{"formula": "tetragonal SrC2", "sg": "I4/mmm", "case": "Ba substituting for Sr, 1 in 8", "xc": "WC", "remark": "doubtful: it includes the strain energy of another functional's geometry", "substitution energy [eV]": 0.35}